GaN, beryllium replacing gallium complexed with a vacancy on the nitrogen sublattice, Cs-symmetric defect, net charge +2 | RPBE at r2SCAN's lattice | ⟨d(Be–N)⟩ over 3 N neighbors of the defect Be 1.686 Å